Simulation summary

When a neutral N atom on Si's site in 4H-SiC(0001) with hydrogen surface termination (computational cell spanning 0.98 nm^2) is calculated with rev-vdW-DF2//r²SCAN+rVV10 (remark: r2SCAN+rVV10 missed its lab check; the dopant has lost some of that site's bonds), the segregation energy from the fifth atomic layer to the top atomic layer, with that site's H gone to the gas as ½ H2 (negative if favourable) is -1.98 eV.